Simulation summary

With PBEsol, we obtain for a Ga atom occupying a Si lattice site in diiron silicide (Fe2Si) [#139] (1/9 substitution) an average DOS within approximately ±0.4 eV of the Fermi level of 0.883 states/eV per atom, a spin polarisation of the electronic states near the Fermi level of 24.80 %, a total magnetic moment per cell of 20.03 μB and a largest atomic spin magnetic moment of 1.246 μB.
Calculations on A15 trimolybdenum silicide with LDA yield an average DOS within approximately ±0.4 eV of the Fermi level of 0.474 states/eV per atom.